Formula & Space group & Method & E$_{mix}$ (ref. ZrAl$_{3}$ and HfAl$_{3}$, both Fmmm) [meV/atom] \\
\hline
orthorhombic intermetallic HfZr$_{3}$Al$_{12}$ & #38 & SevenNet-0 (machine-learned potential) & 0.317 \\